Simulation summary

r2SCAN predicts that a (100) slab of TiZrN (Pmn21, orthorhombic) (6.4 Å film) has a work function of 3.0 eV.
PBEsol gives the (10-10) surface of ZrTiN2 (R-3m) (5.4 Å film) a work function of 3.8 eV.
PBE predicts that the (10-10) surface of Ni2Ge (P63/mmc) (14.0 Å film) has a work function of 4.7 eV.
PBEsol predicts that the (100) surface of D022 TiAl3 (I4/mmm) (7.6 Å film) has a work function of 4.4 eV.
PBE gives a slab model of the (11-20) surface of AlCaSi (about 10 Å thick (on the ordered crystal's own axes), with Ba for the outermost Ca) a work function of 3.1 eV.
LDA predicts that a (010) slab of Al2Mg (Cmmm, orthorhombic) (18.9 Å film) has a work function of 4.0 eV.
PBEsol predicts that a (100) slab of alpha-ThSi2-type LaSi2 (I41/amd, tetragonal) (8.5 Å film) has a work function of 3.5 eV.
r2SCAN predicts that a (010) slab of TiHfN (Cmmm, orthorhombic) (11.2 Å film) has a work function of 3.6 eV.
WC predicts that a (100) slab of Cu2SrO3 (Cmmm, orthorhombic) (5.9 Å film) has a work function of 4.0 eV.
r2SCAN gives an Y substitutional on Ta in a sheet of SnTaS4 (1 in 6) a work function of 5.6 eV.
r2SCAN gives a neutral S vacancy (next to 2 Nb and 1 W) in a sheet of WNbS4 (36-atom cell) (remark: doubtful) a work function of 5.9 eV.
r2SCAN predicts that the (100) surface of CaFe2P2 (I4/mmm) (7.6 Å film) (remark: doubtful) has a work function of 3.9 eV.
When SnSe (Pnma) is measured, the work function is 3.9 eV. PBEsol gives the (110) surface of rock-salt SnSe (Fm-3m) (6.3 Å film) a work function of 4.2 eV.
PBE gives a two-dimensional crystal of TiSSe (remark: doubtful) a work function of 5.6 eV.
PBE predicts that the (100) surface of Ti3CN2 (P21/m) (15.7 Å film) has a work function of 3.9 eV.
HSE06 gives a slab model of the (11-20) surface of PdTe (about 10 Å thick) (remark: doubtful: this k-mesh is coarse for a metal) a work function of 4.9 eV.